{"formula": "gaseous LaI2", "case": "name: lanthanum diiodide", "xc": "CCSD(T)//ωB97X-D3(BJ)", "remark": "not checked against measurements; spin-contaminated; probably a little low, as the bonds to iodine come out too short", "vertical electron affinity (VEA) [eV]": 1.39}
{"formula": "Co(CH3C(O)CHC(CH2)O)(acac) adsorbed on Co/Si-terminated CoSi(100)", "case": "acac: acetylacetonate", "xc": "rev-vdW-DF2", "longest C-C bond length in the adsorbate [Å]": 1.51, "longest Co-O bond length in the adsorbate [Å]": 1.98, "longest C-O bond length in the adsorbate [Å]": 1.44}
{"formula": "gaseous MgClI⁻", "case": "doublet, anion of: chloroiodomagnesium", "xc": "ωB97X-D3(BJ)", "stockholder (Hirshfeld) charge on Mg [e]": 0.01, "stockholder (Hirshfeld) charge on Cl [e]": -0.50, "stockholder (Hirshfeld) charge on I [e]": -0.52, "Hirshfeld atomic spin population of magnesium": 0.85, "Hirshfeld atomic spin population of chlorine": 0.06, "Hirshfeld atomic spin population of iodine": 0.09}
{"formula": "Si(CH₃)₃* → Si(CH₃)₂* + CH₃* on W(110)", "xc": "r2SCAN+rVV10//rev-vdW-DF2", "remark": "the same calculation in rev-vdW-DF2 missed its lab check", "forward barrier Ea,fwd, referenced to the adsorbed reactant [eV]": 0.51}
{"formula": "wurtzite AlN with B on 8.33% of the cation sites", "case": "(0001) film at -2% biaxial strain, one quasi-random Al44B4N48 cell", "xc": "DFT-LDA", "remark": "not checked against measurements", "low-frequency dielectric constant for E ⊥ c, clamped cell": 8.03, "c-axis static dielectric constant, strain-clamped": 9.57}
{"formula": "amorphous SiO₂ surface model (OH coverage = 4.1 nm⁻²)", "case": "band of the wag of SiH2 bonded to two O (mixed with the bend of OH bonded to Si; antisymmetric Si-O stretch of O bonded to two Si; one mode per cell) at the reacting site after the step O-H* + O-SiH3* → (O)2SiH2* + H2 (earlier: SiH3(NiPr2) binds at O-H and loses NiPr2 as HNiPr2), cell area 1.5 nm²", "xc": "r2SCAN+rVV10", "remark": "not checked against measurements; one small patch, and a learned potential made the glass; the product may have lower forms", "infrared band strength per cell for out-of-plane polarisation [km/mol]": 12}
{"formula": "Mo(110), with half a layer of O in threefold hollows (2×1)", "case": "Ta atom (bonded to 5 Cl, and to O of the surface) of intact adsorbed TaCl5, coverage 0.89 per nm²", "xc": "r2SCAN on r2SCAN+rVV10 geometries", "remark": "at best metastable, as a reacted form is lower", "ground-state partial charge on Ta from Bader analysis [e]": 2.52, "q_Bader(Ta) with the core hole (hole charge included) [e]": 2.03, "adsorbate Bader electron gain in the core-hole state (overstates charge transfer)": 1.22}
{"formula": "clean (100) surface of silicon with p(2×2) ordering of buckled dimers", "case": "Cl atom (bonded to Si of the surface; one of 3 alike) of reacted GaCl3 (split into Ga (on Si) and 3 × Cl (on Si)), adsorbed at a surface density of 0.85 × 10¹⁴ per cm²", "xc": "PBEsol ΔSCF on r2SCAN+rVV10 geometries", "remark": "its lab check passed, but had no case like this; other products may be lower", "Cl 2p3/2 XPS peak position on a binding-energy scale zeroed at the adsorbate-free surface's vacuum level and calibrated with one measured line [eV]": 204.07}